First-principles data

formula & space group & case & method & remark & result \\
\hline
Si(100)-(2×1), with one H on each dimer atom & - & band of the antisymmetric deformation of CH3 bonded to O (4 modes per cell) at the reacting site after the step Si-H* + SiPh(OMe)3 → Si-SiPh(OMe)2* + MeOH, 1.2 nm² cell & r2SCAN+rVV10 & not checked against measurements; the product may have lower forms & infrared intensity per cell for polarization perpendicular to the surface 4.7 km/mol \\
bare TiN(100) surface & - & I atom (bonded to Ti of the surface) of reacted SiI4 (split into I3Si (on Ti) and I (on Ti)), 0.86 nm⁻² coverage & RPBE ΔSCF on r2SCAN+rVV10 geometries & not checked against measurements; other products may be lower & I 3d5/2 binding energy shift relative to I bonded to Si in gas-phase SiI4 (work function of the adsorbate-free surface added) -4.83 eV \\
reaction Co(Me-amd)2* → Co(Me-amd)* + Me-amd* on Co/Si-terminated CoSi(100) precovered with 6.4 Cl per nm² & - & 1.56 nm² cell, Me-amd: N,N'-dimethylacetamidinate & harmonic transition-state theory on optB88-vdW//rev-vdW-DF2 & the same calculation in rev-vdW-DF2 missed its lab check on clean surfaces' barriers; the barrier may be far too high, as the path may not begin at the reactant's lowest pose; no saddle, and the path may rise further; may be too fast, as any rise to the separated fragments isn't counted; DFT didn't follow the whole path & log10 kf(200 °C) in s⁻¹ 7.2; log10 kf(300 °C) in s⁻¹ 8.2; log10 kf(400 °C) in s⁻¹ 9.0; log10 of the reactive sticking coefficient at 300 °C, neglecting site blocking by the layer 0.0 \\
wurtzite GaN & P63mc & Fe on Ga's site next to Sc on Ga's site, charge +1, spin 2, about C1 symmetry, nucleus: Ga with 4 N at 1.92 to 1.97 Å, 3.24 Å from the atom with the most spin & PBEsol on HSE06 geometries & the isotropic part lacks core polarization & isotropic hyperfine parameter a(⁶⁹Ga) 16.5 MHz; axial hyperfine coupling constant b of ⁶⁹Ga (with A∥ = a + 2b) 2.11 MHz \\
amorphous oxide with a metal composition of In:Ga:Zn = 5:1:6 & - & O atom (bonded to 4 Zn; 2.91 Å from the defect) at an O vacancy with one H 2.5 Å away (charge -1; as H on metal; the missing O was bonded to 2 In and 2 Zn; the metals nearest to the vacant site are In at 1.6 Å, In at 1.9 Å, In at 2.5 Å, Zn at 2.5 Å and Zn at 2.8 Å) & r²SCAN & not checked against measurements; a learned potential made the glass; it may ionize in a larger cell; metals trap two of the electrons, and in HSE06 such forms are almost never as stable as charge +1; includes a lasting rearrangement of the glass; without the cell's charged background, about 0.2 eV higher per unit of positive charge; with the core hole its sign may differ & initial-state oxygen 1s core-electron binding energy minus its mean value in the film without defects 0.03 eV; O 1s binding energy shift in the initial-state approximation, relative to the same atom without the defect 0.16 eV \\
silanol-terminated SiO2(101) in the α-cristobalite structure, αOH = 4.9 OH/nm² (single silanols only) & - & reaction O-Mn(iPr-amd)* + H2S → O-Mn(SH)* + HiPr-amd (co-reactant's ligand exchange; following O-H* + Mn(iPr-amd)2 → O-Mn(iPr-amd)* + HiPr-amd; the grafted Mn is bonded to one O and one OH of the surface; iPr-amd = N,N'-diisopropylacetamidinato), surface cell area 1.63 nm² & r2SCAN+rVV10 & - & ZPE correction to the activation barrier, relative to the adsorbed state -0.04 eV; ZPE contribution to the saddle-point energy relative to the separated reactants 0.04 eV; zero-point energy correction to the adsorption energy before reaction 0.07 eV; zero-point vibrational contribution to the energy of reaction, from isolated reactants to isolated products 0.17 eV \\
phosphosilicate glass with one P to eight Si (modelled as Si32P4O74) & - & reaction P-O + CH3OH → P-OCH3 + H-O of one molecule with one P-O bond, at one 1.56 Å bond picked as typical, with the attacked P bonded to 4 O, and the leaving O to 1 P and 1 Si at an angle of 124° to the bond & r2SCAN+rVV10 & not checked against measurements; the glass is a bond-switching model & energy of the unreacted molecule adjacent to the bond vs. the isolated molecule and guest-free glass -0.03 eV \\
chlorinated monoclinic HfO2(-111), with 9.2 Cl per nm² & - & reaction Hf(CH3COO)3* + Cl* → Hf vacancy + HfCl(CH3COO)3(g) at a top Hf atom (originally bonded to 4 O and 3 Cl), 1.31 nm² cell & ωB97M-V//r2SCAN+rVV10 & not checked against measurements; includes the strain of a crowded layer; may include a rearrangement of the surface & ΔE_des of the etch product 3.80 eV \\
gas-phase reaction CHCCHCCO → CHCCHC + CO & - & - & rev-vdW-DF2//PBE0-D3(BJ) & not checked against measurements; a species has a lower, rearranged form & 298 K enthalpy of reaction 424.2 kJ/mol \\
monoclinic HfO2(001) slab supported on non-crystalline SiO2 & - & Si atom (bonded to 3 O at 1.62 to 1.64 Å and 1 Si at 2.32 Å; 1.4 Å from the defect's centre; 6.7 Å into the amorphous SiO2 from the other interface) at an O vacancy (charge 0; 6.2 Å into the amorphous SiO2 from the interface) in a stack & HSE & one small model of the interface & ground-state Si partial charge from intrinsic atomic orbitals 1.37 e \\
amorphous InGaZnO4 with 6.9 OH per nm² & - & band of the umbrella of CH3 bonded to N (mixed with the antisymmetric deformation of CH3 bonded to Si; 2 modes per cell) at the reacting site before the step O-H* + O-SiMe2(NMe2)* → (O)2SiMe2* + HNMe2 (earlier: SiMe2(NMe2)2 binds at O-H and loses NMe2 as HNMe2), 1.2 nm² cell & GGA-PBEsol & such values missed their lab check in r2SCAN+rVV10; one small patch, and a learned potential made the glass & intensity-weighted ⟨ν̃_harm⟩ 1373 cm⁻¹ \\
clean Ru(0001) & - & ordered monolayer of the amine C10H6F17N (R-NH2 → RNH2*, R = 1H,1H,2H,2H-perfluorodecyl), 1-molecule cell, 2.65 molecules/nm² & rev-vdW-DF2 & this kind of calculation missed its lab check; such changes were mostly too negative & coating-induced work function change -1.29 eV \\
titanium & P63/mmc, #194 & substitutional Zn on the Ti site at the maximum of the generalized stacking fault energy (GSFE) curve for 1/3[-12-10] slip on the (10-10) plane & r²SCAN & not checked against measurements; this method probably overstates the magnetism & segregation energy at the site closest to the fault plane (negative = bound) 0.173 eV; ΔE_seg (most favorable site near the fault, negative = segregation favored) -0.197 eV \\
HfZrO4 & Pc & Sr on Hf's site, polar orthorhombic phase, Hf and Zr in alternate (001) planes, charge -1, spin 1/2, about C1 symmetry, nucleus: Zr with 7 O at 2.03 to 2.29 Å, 4.01 Å from the atom with the most spin & HSE & this charge is never the stable one; the isotropic part is numerically unsure by about 3 MHz; the isotropic part lacks core polarization & zirconium-91 principal hyperfine coupling (smallest in magnitude) -10.9 MHz; intermediate-magnitude principal value of the ⁹¹Zr hyperfine tensor -11.1 MHz; zirconium-91 principal hyperfine coupling (largest in magnitude) -26.7 MHz \\
reaction Mo(CH2CHCH2)Cp(CO)2* → MoCp(CO)2* + CH2CHCH2* on Mo(321) precovered with 1.8 CH2CHCH2 per nm² & - & 1.67 nm² surface supercell & RPBE//rev-vdW-DF2 & the barrier may be far too high, as the path may not begin at the reactant's lowest pose; the layer rearranges into a higher form than its reference, and a lower one may exist; the search may have missed a lower arrangement of the layer; the clean surface was searched harder than the layer; the saddle is mainly another motion than the bond's breaking; the clean surface's value is doubtful; it binds differently on the clean surface & ΔETS relative to the clean surface (gas-phase reference for both) 1.04 eV \\
Zn2SiO4 glass & - & reaction Zn-O + HF → Zn-F + H-O of one molecule with one Zn-O bond, for one 1.95 Å bond chosen as representative, with 4 O around the Zn under attack and 1 Si plus 2 Zn around the leaving O, at 109° and 135° to the bond & r2SCAN+rVV10 & a learned potential made the glass; other bonds change too; rough, as the saddle's unstable mode wasn't resolved; the attacked bond doesn't fully break; a higher saddle may lie on the way & ZPE(TS) − ZPE(free gas) − ZPE(empty glass) 0.09 eV \\
amorphous oxide with a metal composition of In:Ga:Zn = 10:1:1 & - & In atom (bonded to 6 O; 2.35 Å from the defect) at an O vacancy (charge +2; the missing O was bonded to 3 In and 1 Ga; nearest metals Ga at 2.0 Å, In at 2.3 Å, In at 2.4 Å, In at 2.9 Å and In at 3.5 Å) & r²SCAN & such values missed their lab check, which had only other elements; a learned potential made the glass; includes a lasting rearrangement of the glass; the sign means little, as η is near 1 & ¹¹⁵In NQCC (C_Q) -249 MHz; asymmetry parameter η of the electric field gradient tensor 0.93 \\
InAs(110) surface without adsorbates & - & reaction Zn(C2H5)2(g) → ZnC2H5* + C2H5* (dissociative adsorption; ZnC2H5 goes to the As atom and C2H5 to the In atom) at two bonded surface atoms (bare In and bare As), surface cell area 1.57 nm² & r2SCAN+rVV10 & not checked against measurements & E_ads before reaction (negative = bound) -1.01 eV; reaction energy relative to the separated reactants -1.22 eV \\
single silver adatom on 4H-SiC(0001) bearing one H on each top Si atom & - & - & transition-state theory on PBEsol with r2SCAN+rVV10's prefactor & the same calculation in r2SCAN+rVV10 missed its lab check on barriers; only a scale, as the barrier is under 3 kT & surface-diffusion hop rate per path, lowest-barrier direction, 25 °C 8.1e+10 s⁻¹; surface-diffusion hop rate per path, lowest-barrier direction, 100 °C 1.2e+11 s⁻¹; surface-diffusion hop rate per path, lowest-barrier direction, 250 °C 1.7e+11 s⁻¹; surface-diffusion hop rate per path, lowest-barrier direction, 400 °C 2.2e+11 s⁻¹ \\
I2 adsorbed on the ZrAl3(110) surface, D0₂₃ structure, Al-terminated & - & - & RPBE//rev-vdW-DF2 & the same calculation in rev-vdW-DF2 missed its lab check on binding energies; some starts fell apart, so it may be short-lived & Gibbs adsorption energy within the harmonic approximation at 200 °C and 10 Pa 0.06 eV; Gibbs adsorption energy within the harmonic approximation at 300 °C and 10 Pa 0.29 eV; Gibbs adsorption energy within the harmonic approximation at 400 °C and 10 Pa 0.52 eV \\
bulk PdCl2 & Pnnm & etch reaction PdCl2(s) + 2 H2(g) → PdH2(g) + 2 HCl(g) & HSE06-D3(BJ)//r2SCAN+rVV10 & only r2SCAN+rVV10 has a lab check's verdict & energy change of the overall reaction per etched atom 3.16 eV \\
Si0.5Ge0.5(100) with every dimer's Si capped by OH and its Ge by H, the OH groups on alternate sides of the row & - & band of the bend of GeH bonded to Ge and two Si (2 modes per cell) at the reacting site before the step O-H* + Hf(NMe2)4 → O-Hf(NMe2)3* + HNMe2, 1.2 nm² supercell & r2SCAN+rVV10 & one random arrangement of the alloy & intensity-weighted ⟨ν̃_harm⟩ 561 cm⁻¹; harmonic frequency with H replaced by D 400 cm⁻¹ \\
zinc blende gallium monoarsenide & - & Te–vacancy pair moving on the As sublattice, path: the lowest for long-range travel, charge -2 & r²SCAN & a rival form or path lies close; this method missed its lab check & migration volume (positive if pressure raises the barrier) -8.9 Å3; rate of change of the diffusion barrier with equibiaxial tensile strain in the (001) plane, lowest value over orientations -52 meV/%; maximum ∂Em/∂ε_biax over orientations, (001) plane, tensile strain positive 132 meV/%; min. dE_m/dε over orientations (uniaxial stress ∥ [110], tensile ε > 0) -107 meV/%; max. dE_m/dε over orientations (uniaxial stress ∥ [110], tensile ε > 0) 153 meV/% \\
the gas-phase dissociative electron attachment e⁻ + TiCl3(NCO) → TiCl3 + NCO⁻ & - & - & CCSD(T)//ωB97X-D3(BJ) & not checked against measurements; some of this molecule's thresholds have a large triples correction & thermodynamic threshold energy at 0 K 0.62 eV \\
gas-phase protolysis Ir(acac)(cod) + (CH3)2NNH2 → Ir(CH3N(CH3)NH)(cod) + Hacac & - & Hacac: acetylacetone (enol), acac: acetylacetonate, cod: 1,5-cyclooctadiene & PW6B95-D3(BJ)//ωB97X-D3(BJ) & the same calculation in ωB97M-V missed its lab check on transition metals' reaction enthalpies & H(products) − H(reactants) at 298 K 97.7 kJ/mol \\
the aqueous cleavage of the Ge-O bond of Ge(OH)-OGeOH (a cluster model of GeO) by acid hydrolysis with H3O⁺ & - & 3 further explicit waters, etchant at 1 mol/L, associative path & ωB97M-V/C-PCM//B3LYP-D4 & this method missed its lab check & Gibbs free energy change from the separated reactants to the product complex at 25 °C -4.2 kJ/mol \\
cubic indium sesquioxide & - & Os on the In site (Os_In), charge +3, spin 1, on the In site with 6 O at a mean 2.19 Å, about C2 symmetry, nucleus: In with 6 O at 2.10 to 2.34 Å, 3.41 Å from the atom with the most spin, mean of 2 alike & HSE & the isotropic part lacks core polarization & Fermi contact hyperfine parameter a of ¹¹⁵In 47.5 MHz; anisotropic ¹¹⁵In hyperfine interaction constant b (A∥ = a + 2b) 3.64 MHz \\
the second intermediate in the aqueous cleavage of the Si-N bond of Si(OSiH3)(NH2)2-NHSiH3 (a cluster model of silicon oxynitride) by HF with H3PO4 & - & 3 further explicit waters, etchant at 1 mol/L, its parts already together, associative path; at this point: adduct & ωB97M-V/SMD//B3LYP-D4 & - & Si(central)–N(leaving) Wiberg index 0.83; net atomic charge of the silicon centre from intrinsic atomic orbitals 1.83 e; IAO atomic charge on the departing N atom -1.17 e; new-bond Si–F Wiberg index 0.49 \\
interstitial H near the interface of SiO2 on Si0.5Ge0.5(001) strained to Si & - & 0.4 Å into the amorphous SiO2 from interface 2, bonded to 1 Si at charge +1, bonded to 1 Si at charge -1, Fermi level at the VBM of Si0.5Ge0.5, against H2 molecules & r²SCAN & one site in one model; not checked against measurements & formation energy, charge state -1 1.44 eV \\
free-standing (210) slab of antipolar orthorhombic (Pbca) ZrO2 with 12 cation layers & - & indices defined for lattice constants 10.1, 5.3, 5.1 Å, nothing adsorbed & r2SCAN+rVV10 & not checked against measurements; the k-mesh can miss a band edge & Eea relative to the bulk conduction-band edge (mean of both sides) 1.90 eV \\
wurtzite aluminium nitride & P63mc, #186 & Tc on the Al site (Tc_Al), charge -1, spin 5/2, about C3v symmetry, nucleus: Al with 4 N at 1.84 to 1.90 Å, 3.15 Å from the atom with the most spin, mean of 3 alike & HSE & the isotropic part lacks core polarization & ²⁷Al Fermi contact coupling A_iso 3.77 MHz; axial part b of the aluminum-27 hyperfine interaction (A∥ = A_iso + 2b) 0.55 MHz \\
bare rutile GeO2(110) & - & ordered monolayer of the alcohol C10H5F17O (R-OH → RO* + H*, R = 1H,1H,2H,2H-perfluorodecyl, H* on a surface anion), 2.24 molecules per nm², 2 per cell & rev-vdW-DF2 & not checked against measurements; sensitive to the slab's thickness & energy of reaction per attached molecule starting from the unfunctionalised substrate and the gas (negative if downhill) -2.12 eV; grafting energy per unit area from the vapour onto the ungrafted surface (negative = favourable) -4.7 eV/nm² \\